Calculated properties

[ωB97M-V/SMD//B3LYP-D4] the aqueous cleavage of the Ga-P bond of Ga(OH)2(H2O)-PH2 (a cluster model of GaP) by water, 6 further explicit waters, in pure water, hydrolysis (remark: this method missed its lab check; includes the metal's uptake of water; the metal may hold too few waters): electronic energy of the intermediate relative to the separated reactants (with the bond whole and no new group other than water on the metal) = -60.2 kJ/mol, electronic energy of the second transition state relative to the separated reactants (Ga-P breaks) = -61.5 kJ/mol